Cd4Te6O13Cl6 (space group P-1) by r²SCAN+rVV10 => formation energy -1.3 eV/atom
Sn3Se4 (space group R-3m) by DFT (r2SCAN) => density 5.85 g/cm³, energy above competing phases 44 meV/atom, cohesive energy 3.24 eV/atom, states at Fermi level 0.37 per eV per atom
GaBaF₅ (space group P2₁2₁2₁, No. 19) by G0W0 with spin-orbit coupling => calculated band gap 10.7 eV
GaFe₃Si₂(112̄0) slab (space group P3̄m1, No. 164), no spin by DFT (r2SCAN) => surface energy 2.1 J/m2
clinoenstatite (MgSiO3) (space group P21/c), interstitial Ag by r²SCAN, against HSE06's band edges => defect's donor level, below the conduction-band bottom 1.54 eV, defect's acceptor level, above the valence-band top 5.18 eV, defect's deepest level, from the nearer band edge 1.54 eV
silicon dibromide dichloride (SiBr₂Cl₂) (space group C2/c, No. 15), (112) slab by r²SCAN+rVV10 => surface energy 0.1 J/m2
anti-Ruddlesden–Popper Ca₄As₂O (space group I4/mmm, No. 139) by DFT (r2SCAN) => share of the equilibrium shape on {001} 33.1 %
stannite CdAg₂GeSe₄ by r²SCAN+rVV10 => bulk modulus 55 GPa